First-principles data

Compound  Space group  Theory  Formation energy per atom [eV per atom]
orthorhombic tantalum molybdenum silicide Ta$_{2}$MoSi$_{6}$  #21  r²SCAN  -0.42